DFT results

According to BEEF-vdW, CsRbF4 in Cmmm (remark: doubtful: it includes the strain energy of another functional's geometry) has an energy of mixing from CsF2 and RbF2 in the I4/mmm structure of 6.757 meV/atom.